CaGa2 (P63/mmc), holes by r²SCAN+SOC (remark: The undoped crystal's own electrons and holes change the coefficient by 10 μV/K or more up to 10²⁰ per cm³ at 300 K, up to 10²⁰ at 600 K and up to 10²¹ at 900 K, and the second set's often at heavier doping and lower temperature too. Those values, of which some even have their sign reversed, hang on the overlap, and on giving electrons and holes the same relaxation time. r2SCAN can close a real gap. HSE06 gives these bands no gap) → peak relaxation-time-normalized power factor at 300 K 1.4 ×10¹⁰ W/(m K² s), peak relaxation-time-normalized power factor at 600 K 4.0 ×10¹⁰ W/(m K² s), peak relaxation-time-normalized power factor at 900 K 6.0 ×10¹⁰ W/(m K² s)
WO₃ (P2₁/c) by r2SCAN → static dielectric constant κ 35.5 [experimental value: WO3 (monoclinic, P21/c): static permittivity 1000 (298 K, approximate value)]
Y₂MgSe₄ spinel by r²SCAN+rVV10 (remark: without LO-TO splitting) → highest phonon wavenumber at q = 0 (without LO–TO splitting) 257 cm-1
BaLaAuTe₂S (Cmcm) by r²SCAN+SOC (remark: The undoped crystal's own electrons and holes change the coefficient by 10 μV/K or more up to 10¹⁸ per cm³ at 900 K, and the second set's often at heavier doping and lower temperature too. Those values hang on the gap, and on giving electrons and holes the same relaxation time. r2SCAN usually makes a gap too narrow) → σ/τ at zero doping and T = 600 K 0.00017 ×10¹⁸ per Ω m s, σ/τ at zero doping and T = 900 K 0.0097 ×10¹⁸ per Ω m s
ilmenite AgSbO₃ (R3̄), hole transport by r²SCAN+SOC (remark: The undoped crystal's own electrons and holes change the coefficient by 10 μV/K or more up to 10¹⁹ per cm³ at 600 K and up to 10²⁰ at 900 K, and the second set's often at heavier doping and lower temperature too. Those values, of which some even have their sign reversed, hang on the gap, and on giving electrons and holes the same relaxation time. r2SCAN usually makes a gap too narrow. HSE06 gives these bands a gap of 1.79 eV) → absolute Seebeck coefficient S(T = 300 K) at doping level N = 1e+18 cm⁻³ 765 uV/K, absolute Seebeck coefficient S(T = 300 K) at doping level N = 1e+19 cm⁻³ 566 uV/K, absolute Seebeck coefficient S(T = 300 K) at doping level N = 1e+20 cm⁻³ 369 uV/K, absolute Seebeck coefficient S(T = 300 K) at doping level N = 1e+21 cm⁻³ 176 uV/K
BaCu₂P₄ (Fddd) by r²SCAN+SOC (remark: The undoped crystal's own electrons and holes change the coefficient by 10 μV/K or more up to 10²¹ per cm³ at 300 K, up to 10²¹ at 600 K and up to 10²¹ at 900 K, and the second set's often at heavier doping and lower temperature too. Those values, of which some even have their sign reversed, hang on the overlap, and on giving electrons and holes the same relaxation time. r2SCAN can close a real gap. HSE06 gives these bands no gap) → σ/τ at zero doping and T = 300 K 43 ×10¹⁸ per Ω m s, σ/τ at zero doping and T = 600 K 46 ×10¹⁸ per Ω m s, σ/τ at zero doping and T = 900 K 50 ×10¹⁸ per Ω m s
Li₄WO₅ (P1̄), n-type carriers by HSE06+SOC → absolute Seebeck coefficient S(T = 600 K) at doping level N = 1e+18 cm⁻³ -789 uV/K, absolute Seebeck coefficient S(T = 600 K) at doping level N = 1e+19 cm⁻³ -590 uV/K, absolute Seebeck coefficient S(T = 600 K) at doping level N = 1e+20 cm⁻³ -392 uV/K, absolute Seebeck coefficient S(T = 600 K) at doping level N = 1e+21 cm⁻³ -191 uV/K
Zn3In2F8 (C2/m) by r²SCAN+rVV10 → vibrational free energy F_vib at T = 50 K 40 meV/atom, vibrational free energy F_vib at T = 100 K 36 meV/atom, vibrational free energy F_vib at T = 200 K 18 meV/atom, vibrational free energy F_vib at T = 298 K -9 meV/atom, vibrational free energy F_vib at T = 600 K -133 meV/atom, vibrational free energy F_vib at T = 1000 K -356 meV/atom